Computed values

K2InH5 (space group P4/mmm) by DFT-PBEsol → mean electron mass 0.40 electron masses
LiTiRhSi (space group F-43m) by rSCAN → mean electron mass 0.72 electron masses
KLaO2 (space group R-3m) by DFT-PBEsol → mean electron mass 0.82 electron masses
NaTl4Br3I2 (space group C2/m) by DFT-PBEsol → mean electron mass 0.48 electron masses
CaZnAsH (space group R-3m) by DFT-PBEsol → mean electron mass 0.46 electron masses
HgSiF6 (space group R-3) by DFT-PBEsol → mean electron mass 0.66 electron masses
Pb6STe5 (space group P-3m1) by DFT-PBEsol (remark: doubtful) → mean electron mass 0.12 electron masses
MgYScHfO6 (space group R3) by r²SCAN+rVV10 → mean electron mass 1.27 electron masses
CdBeSSe (space group Pmn2_1) by DFT-PBEsol → mean electron mass 0.21 electron masses
Zn2SiGeSe6 (space group R3) by HSE06+D3(BJ) (remark: doubtful) → mean electron mass 0.34 electron masses
NaGe2H3O5 (space group P1) by DFT-HSE06 → mean electron mass 0.50 electron masses
SnHfSSe3 (space group P3m1) by rVV10 (remark: doubtful: the gap is so narrow that the bands may be inverted) → mean electron mass 0.40 electron masses
NaLiZnSeS (space group Cm) by DFT-r2SCAN → mean electron mass 0.20 electron masses
Y4ScInN6 (space group Pm) by DFT-r2SCAN → mean electron mass 0.30 electron masses
In2Ga3P5 (space group R3m) by DFT-HSE06 → mean electron mass 0.14 electron masses
CaMgAsH (space group P4/nmm) by rMGGAC (remark: doubtful) → mean electron mass 0.47 electron masses